DFT results

[r2SCAN+rVV10] CLa2Te (space group R-3m): formation enthalpy = -0.99 eV per atom
[GGA-PBEsol] In6Rh (space group Pmn21): formation enthalpy = -0.15 eV per atom
[r²SCAN] Al2C2GdLu5 (space group P4/mmm): formation enthalpy = -0.54 eV per atom
[r²SCAN] As8AuNi3 (space group R-3): formation enthalpy = -0.20 eV per atom
[r²SCAN] Cu2HfTe3 (space group C2/m): formation enthalpy = -0.47 eV per atom
[GGA-PBE] lithium iron sulfide (space group P2/m): formation enthalpy = -0.92 eV per atom
[r2SCAN+rVV10] BeCl4Fe (space group Cmcm): formation enthalpy = -1.39 eV per atom
[r2SCAN+rVV10] VO(PO4) (space group P4/n): formation enthalpy = -2.46 eV per atom [observed: VO(PO4) (phase not stated): formation enthalpy = -1658.5 kJ/mol (298 K)]
[r²SCAN] Al4CePt4 (space group I4/mmm): formation enthalpy = -1.11 eV per atom
[r2SCAN+rVV10] MgNa2Sn (space group P63/mmc): formation enthalpy = -0.28 eV per atom
[GGA-PBE] Dy3Ir3Sb2 (space group Cmcm): formation enthalpy = -0.76 eV per atom
[r2SCAN+U+rVV10] F11Mn4 (space group P1): formation enthalpy = -2.75 eV per atom
[r²SCAN] C2HfTa (space group R-3m): formation enthalpy = -0.93 eV per atom
[r2SCAN+U] CaFeLaO4 (space group Aem2): formation enthalpy = -2.92 eV per atom
[r²SCAN] Hf2O6Sn (space group P21/c): formation enthalpy = -3.12 eV per atom
[GGA-PBE] Cr5CsSe6Te2 (space group C2/m): formation enthalpy = -0.57 eV per atom
[r²SCAN] LiYbSb (space group P-62m): formation enthalpy = -1.06 eV per atom
[GGA-PBE] dysprosium vanadate (space group I41/amd): formation enthalpy = -3.05 eV per atom
[r2SCANh] BiScO3 (space group Pnma): formation enthalpy = -2.52 eV per atom
[r²SCAN] Cd13Cs2Mg4 (space group R3m): formation enthalpy = -0.05 eV per atom
[r2SCAN+rVV10] Cl4HgSr (space group I41/a): formation enthalpy = -1.87 eV per atom
[r2SCAN+rVV10] Ba2Cl6Zn (space group P21/c): formation enthalpy = -2.48 eV per atom
[r²SCAN] Os3V3W2 (space group Pmm2): formation enthalpy = -0.19 eV per atom
[r²SCAN] SmAu4Sn2 (space group I4/mmm): formation enthalpy = -0.32 eV per atom
[r²SCAN] Hf4CoP (space group P321): formation enthalpy = -0.55 eV per atom
[GGA-PBE] vacancy-ordered double perovskite cesium hexachlorogermanate: formation enthalpy = -1.46 eV per atom [observed: formation enthalpy = -1451 kJ/mol (single crystal, 298 K)]
[r2SCAN+rVV10] Ca3Mn2P4Zn (space group P3m1): formation enthalpy = -0.99 eV per atom
[r²SCAN] RbSc(SeO4)2 (space group P-3): formation enthalpy = -1.65 eV per atom
[r²SCAN] CsTiF4 (space group P4/mbm): formation enthalpy = -3.52 eV per atom
[r2SCAN+D4] antimony telluride (space group P21/m): formation enthalpy = -0.01 eV per atom [observed: Sb2Te3 (rhombohedral, R-3m): formation enthalpy = -56.5 kJ/mol, or -0.117 eV/atom (298 K)]
[r²SCAN] B2F7K (space group Pca21): formation enthalpy = -3.13 eV per atom
[r²SCAN] tetragonal Fe2B (space group I4/mcm): formation enthalpy = -0.24 eV per atom [observed: formation enthalpy = -17 kcal/mol (298 K)]